{"formula": "intermetallic TiRhAl", "sg": "P63/mmc, No. 194", "xc": "LDA", "N(E) within ~0.2 eV of EF [states/eV per atom]": 0.703}
{"formula": "magnesium lanthanum copper phosphide (MgLaCuP2)", "sg": "P3m1, No. 156", "xc": "HSE", "electron band mass [m_0]": 0.50}
{"formula": "RbIBr2 (rubidium dibromoiodate)", "sg": "R-3m, No. 166", "xc": "GGA-PBEsol", "formation enthalpy [eV atom⁻¹]": -1.12}
{"formula": "Ge3Se4O2", "sg": "P1, No. 1", "case": "under biaxial strain of -1.2% in the (010) plane", "xc": "GGA-PBEsol", "strain energy per atom [meV/atom]": 1.386, "⟨σ∥⟩ (tension positive) [GPa]": -0.821}
{"formula": "intermetallic AuZn3", "sg": "P63/mmc, No. 194", "case": "using the PdZn3 cell parameters", "xc": "HSE12s", "calculated E_gap [eV]": 0.00, "experiment": "unstrained AuZn3 (primitive cubic, Pm-3n): band gap 0 eV (a metal, no gap)"}
{"formula": "Nb2VWAl2", "sg": "C2/m", "xc": "rVV10", "N(E) within ~0.4 eV of EF [states/eV per atom]": 0.782}
{"formula": "Li2MgGeTe4", "sg": "I-4, No. 82", "case": "under biaxial strain of -1% in the (001) plane", "xc": "CHGNet 0.3.0 (machine-learned potential)", "V/N [A^3/atom]": 31.0}
{"formula": "sodium lithium rhodium hydride (Na2LiRhH6)", "sg": "Fm-3m, No. 225", "xc": "r²SCAN", "formation enthalpy [eV atom⁻¹]": -0.43}